Computed values

formula; system; functional; remark; result
amorphous gallium zinc oxide with an atomic Ga:Zn ratio of 5:1; "Ga atom (with a share of the trapped electrons; neighbours O at 1.81, 1.98 and 2.02 Å; nearest metal Ga at 2.32 Å; 2.51 Å from the defect) at an O vacancy holding one H (charge -1; as H on metal; the missing O was bonded to 3 Ga; nearest metals Ga at 1.8 Å, Ga at 1.8 Å, Ga at 2.5 Å, Ga at 3.4 Å and Ga at 3.7 Å)"; HSE06 on r2SCAN geometries; "such values missed their lab check; a learned potential made the glass; metals trap two of the electrons"; "quadrupole coupling C_Q of ⁷¹Ga -37.9 MHz; field-gradient asymmetry η 0.34"
amorphous In-Ga oxide (In:Ga = 1:5); "Ga atom (bonded to 5 O; to 4 O without the defect; 2.64 Å from the defect) at interstitial H (charge -1; as a hydroxyl; nearest metals Ga at 2.4 Å, In at 2.6 Å, Ga at 2.6 Å, Ga at 2.9 Å and In at 3.2 Å)"; LAK on r2SCAN geometries; "such values missed their lab check; a learned potential made the glass; metals trap two of the electrons, and in HSE06 such forms are almost never as stable as charge +1; includes a lasting rearrangement of the glass"; quadrupole coupling C_Q of ⁷¹Ga 13.2 MHz
Ga2O3 in the amorphous state; "Ga atom (bonded to 5 O; 3.23 Å from the defect) at an O vacancy (charge +2; the missing O was bonded to 3 Ga; nearest metals Ga at 2.1 Å, Ga at 2.1 Å, Ga at 2.2 Å, Ga at 3.1 Å and Ga at 3.1 Å)"; HSE06 on r2SCAN geometries; "such values missed their lab check; a learned potential made the glass"; quadrupole coupling C_Q of ⁷¹Ga 15.3 MHz